According to transition-state theory on rev-vdW-DF2//r2SCAN+rVV10, CF3COOH adsorbed on amorphous SiO₂ with 4.1 OH/nm² (10 Pa gas pressure, 1.45 nm² cell) (remark: not checked against measurements; one patch of a glass that a learned potential made; the slab has a lower form) has a log10 of the equilibrium fractional coverage of the molecular (non-dissociated) precursor state at 250 °C, ignoring its reactions of -5.5. At the transition-state theory on r2SCAN+rVV10 level, MoCl5 adsorbed on a full inhibitor layer of methanethiol (bound by MeSH → CH3S* + ½ H2; 8.1 per nm²), less one molecule per cell, on bare tungsten(110) (10 Pa gas pressure, 1.48 nm² cell) (remark: not checked against measurements; each molecule is taken to wait as the bound ion; the adsorbed precursor is ionized, so this holds only at about one per cell; the reference layer relaxed to a lower form; with estimated vibrations) shows a log10 of the equilibrium fractional coverage of the molecular (non-dissociated) precursor state at 400 °C, ignoring its reactions of 0.0. At the transition-state theory on optB88-vdW//r2SCAN+rVV10 level, bis(ethylcyclopentadienyl)ruthenium adsorbed on a full inhibitor layer of pivalic acid (bound by tBuCOOH + NH2* → C5H9O2* + NH3; 3.4 per nm²) on a-Si₃N₄ with 4.3 NH₂/nm² and 4.3 NH/nm² (10 Pa gas pressure, 1.16 nm² cell) (remark: not checked against measurements; one patch of a glass that a learned potential made; the slab has a lower form; with estimated vibrations) shows a log10 of the equilibrium fractional coverage of the molecular (non-dissociated) precursor state at 250 °C, ignoring its reactions of -7.0. At the transition-state theory on rev-vdW-DF2//r2SCAN+rVV10 level, bis(ethylcyclopentadienyl)ruthenium adsorbed on a full inhibitor layer of methoxytrimethylsilane (bound by SiMe3(OMe) → SiC4H11O* + ½ H2; 2.5 per nm²), less one molecule per cell, on bare ruthenium(0001) (10 Pa gas pressure, 1.57 nm² cell) (remark: not checked against measurements; with estimated vibrations) shows a log10 of the equilibrium fractional coverage of the molecular (non-dissociated) precursor state at 250 °C, ignoring its reactions of -7.6.